| Compound | Case | Theory | Remark | Result |
|---|---|---|---|---|
| amorphous Al2O3 with 7.2×10¹⁴ OH/cm² | reaction [C2H5O]* + Hf(NMe2)4 → NMe2* + [C2H5O]Hf(NMe2)3 (Hf(NMe2)4 = tetrakis(dimethylamido)hafnium) at a full inhibitor layer of ethanol (bound by EtOH + OH* → C2H5O* + H2O; 5.4 per nm²), less one molecule per cell,, 1.11 nm² supercell | r2SCAN+rVV10 | not checked against measurements; from a constrained structure, not a true saddle; one patch of a glass that a learned potential made; the slab has a lower form | E_TS relative to the separated reactants 0.25 eV; reaction barrier from the adsorbed state 1.13 eV |
| gaseous SnCl2(NH2) | name: amidodichlorotin | ωB97M-V//ωB97X-D3(BJ) | - | weight of Sn-centered 5s orbitals in the relaxed anion's excess-electron orbital 30 %; weight of Sn-centered 5p orbitals in the relaxed anion's excess-electron orbital 28 %; weight of Cl-centered 3p orbitals in the relaxed anion's excess-electron orbital 26 %; weight of N-centered 2p orbitals in the relaxed anion's excess-electron orbital 10 %; rms radius of the added electron's orbital at the anion equilibrium geometry 2.1 Å |
| (-111)-oriented monoclinic HfO2 with a bare surface | band of the rock of CH3 bonded to N (the highest in wavenumber of 3 such; one mode per cell) at the reacting site after the step SiMe3(NMe2) → SiMe3* + NMe2*, cell area 1.3 nm² | PBEsol | such values missed their lab check in r2SCAN+rVV10; the product may have lower forms | harmonic frequency ω 1156 cm⁻¹ |
| product complex for the gas-phase ligand-exchange reaction TaF5 + AlI3 → TaF4I + AlFI2 | spin multiplicity 1 | ωB97X-D3(BJ) | - | aluminum–fluorine distance for the bond that the reaction forms 1.79 Å; MBO(Al–F) for the bond formed during the reaction 0.65 |